First-principles data

In2 Tl1 [P6/mmm] by GGA-PBE (remark: doubtful: differences from other cells or methods may come from unequal k-meshes, smearings or other settings; without LO-TO splitting) -> highest zone-center phonon 100 cm-1
rocksalt titanium carbide, -1% uniaxial strain parallel to [001] by GGA-PBEsol (remark: without LO-TO splitting) -> highest zone-center phonon 568 cm-1